{"formula": "VCo2NiSi5 (vanadium cobalt nickel silicide)", "sg": "Imm2", "case": "(100)-oriented surface, film 5.6 angstroms in thickness", "xc": "LDA", "remark": "doubtful: it includes the strain energy of another functional's geometry", "surface energy [J m-2]": 2.34}
{"formula": "HgZn6Te7 (mercury zinc telluride)", "sg": "P1", "xc": "PBEsol+U", "computed largest energy gap near the Fermi level [eV]": 0.874, "computed energy of the lowest unoccupied state relative to the highest occupied state [eV]": 0.874}